| compound | space group | theory | volume [A^3/atom] |
|---|---|---|---|
| CaZrCSe | P3m1 | r²SCAN+SOC | 26.3 |
| intermetallic Mn₃Fe₃Ga₂ | C2/m | DFT (PBEsol) | 11.6 |